1. Cs3Bi2Cl9 in P-3m1: r2SCAN+rVV10 self-trapping energy E_ST of a hole 0.28 eV, position of the hole polaron level relative to the valence band edge 1.02 eV
2. rock-salt RbCl in Fm-3m: r2SCAN+rVV10 self-trapping energy E_ST of a hole 0.85 eV, position of the hole polaron level relative to the valence band edge 2.87 eV, self-trapped hole (STH) migration energy 0.27 eV